Calculated properties

Task: estimate the HSE06 ΔSCF on r2SCAN+rVV10 geometries result for a Si atom (in SiH; bonded to H, and to 3 O of the surface) of the adsorbed product of the step O-H* + (O)2SiHCl* → (O)3SiH* + HCl (earlier: SiHCl3 binds at O-H and loses Cl as HCl, then the grafted group loses Cl as HCl to another O-H) on amorphous SiO₂ with a surface OH density of 4.1 nm⁻² (surface coverage 0.69 nm⁻²) (remark: its lab check passed, but had no case like this; one small patch, and a learned potential made the glass; the surface is metastable, as it has a lower form; the product may have lower forms).
Answer: Si 2p3/2 BE (vs. E_vac of the adsorbate-free surface, one-point calibration to experiment) 108.78 eV and EB(Si 2p3/2) − EB(substrate Si 2p3/2) -0.13 eV

Q: What does RPBE//rev-vdW-DF2 give for the step Zn(C₂H₅)(ad) + H(ad) → C₂H₆(ad) + Zn(ad) on the W (110) facet (remark: this method puts whole depositions too far uphill)?
A: The energy of reaction with all species adsorbed separately is 0.20 eV.

Q: What does r2SCAN-D4//ωB97X-D3(BJ) give for the gas-phase electron-impact dissociative ionization BCl₂I + e⁻ → I⁺ + BCl₂ + 2e⁻ (remark: not checked against measurements)?
A: The 0 K thermochemical limit for the reaction is 13.67 eV.

Task: estimate the transition-state theory on r2SCAN+rVV10 with RPBE's prefactor result for a single Ti adatom at a square-microfacet (A-type) step on the Ni(111) surface (remark: this method missed its lab check on barriers).
Answer: jump rate per path over the step edge to the lower terrace at 25 °C 0.35 s⁻¹, jump rate per path over the step edge to the lower terrace at 100 °C 130 s⁻¹, jump rate per path over the step edge to the lower terrace at 250 °C 110000 s⁻¹ and jump rate per path over the step edge to the lower terrace at 400 °C 4.7e+06 s⁻¹

Q: What does scalar-relativistic MP2 give for the Be + Nb system (two neutral atoms in free space) (state: lowest found, energy reference: free atoms) (remark: not checked against measurements)?
A: The interaction potential at an internuclear distance of 0.1 Å is 11190.5 eV, the interaction potential at an internuclear distance of 0.125 Å is 7713.4 eV, the interaction potential at an internuclear distance of 0.15 Å is 5572.6 eV, the interaction potential at an internuclear distance of 0.2 Å is 3245.1 eV, the interaction potential at an internuclear distance of 0.25 Å is 2107.0 eV and the interaction potential at an internuclear distance of 0.3 Å is 1445.8 eV.

Task: estimate the HISS result for a nearest-neighbor B_Si–Hᵢ pair in β-Si₃N₄ (spin state with total moment 0 μB for defect charge 0 and 1 μB for defect charge -1, metastable form of the defect at charge 0) (remark: one charge is never the lowest (negative U)).
Answer: configuration-coordinate difference ΔQ between the q = 0 and q = -1 equilibrium geometries 1.92 amu^½ Å and peak atomic displacement for the 0/-1 charge-state pair 1.18 Å

Q: What does HSE06 on r2SCAN+rVV10 geometries give for B-substituted wurtzite GaN (8.33% cation-site substitution) ((0001)-oriented film at 0% biaxial strain, single Ga₄₄B₄N₄₈ special quasirandom structure, lowest unconstrained polarization-switching path found for 48 formula units)?
A: The theoretical energy gap (at the transition state) is 3.34 eV.

Task: estimate the r2SCAN meta-GGA result for wurtzite AlN with B on 16.7% of the cation sites ((0001) film at +1% biaxial strain, one quasi-random Al40B8N48 cell, lowest unconstrained path found for polarization reversal in 48 formula units) (remark: not checked against measurements).
Answer: ferroelectric switching energy barrier 72.9 meV per formula unit

Q: What does HSE06 on r2SCAN geometries give for the nearest metal to an H on metal at an O vacancy holding one H (charge -1; with two electrons trapped on metals) in amorphous In-Ga-Zn oxide (In:Ga:Zn = 1:1:4) (remark: such values missed their lab check; a learned potential made the glass; most sites may ionize in a larger cell; some sites include a lasting rearrangement of the glass; most sites are probably less stable than at charge +1)?
A: The upper end of the range of unsigned ⁷¹Ga quadrupole couplings C_Q at 4 such gallium sites is 24.7 MHz and the 1σ spread in the absolute ⁷¹Ga quadrupole coupling constant C_Q across 4 sites where the atom is Ga is 5.6 MHz.

Q: What does harmonic transition-state theory on optB88-vdW//rev-vdW-DF2 give for the reaction Al(CH3CH(CH3)O)Cl2* → Al(CH3CH(CH3)O)Cl* + Cl* on Al-terminated Al3Ti(110) (remark: the same calculation in rev-vdW-DF2 missed its lab check on barriers)?
A: The log₁₀ of the forward rate constant kf (s⁻¹) at 200 °C is 9.8, the log₁₀ of the forward rate constant kf (s⁻¹) at 300 °C is 10.3, the log₁₀ of the forward rate constant kf (s⁻¹) at 400 °C is 10.6, the log10 of the backward rate constant in site⁻¹ s⁻¹ at 300 °C and unit coverages is 12.8 and the log10 of the reaction probability per gas-surface collision at 300 °C is 0.0.

Task: estimate the r2SCAN+rVV10//rev-vdW-DF2 result for the reaction CH3O* → CH3* + O* on Si-terminated hexagonal MoSi2(10-11) (remark: not checked against measurements).
Answer: energy of reaction with all species adsorbed separately -0.95 eV

Q: What does BEEF-vdW on rev-vdW-DF2 geometries give for an ordered monolayer of the alkyne C6H10 (R-C≡CH → RCC* + ½ H2, R = butyl) on clean molybdenum (110) surface (surface density 4.09 molecules per nm², 2 in each cell) (remark: this kind of calculation missed its lab check; such changes were mostly too negative)?
A: The work function difference (coated minus uncoated) is -0.72 eV.